Simulation summary

At the r²SCAN+U level, a (1$\bar{1}$0) slab of Na$_{2}$Mn$_{3}$O$_{7}$ (sodium manganese oxide) (P$\bar{1}$, #2) shows a surface energy γ of 0.62 J/m^2.